DFT (r2SCAN) run on bixbyite In2O3 in Ia-3, Mn on In's site, C2-symmetric In site, charge +2, 2 unpaired electrons finished: separation between the manganese atom and each of its 4 nearest oxygen atoms = 1.86 Å, 5th to 6th shortest Mn–O interatomic distance = 2.07 Å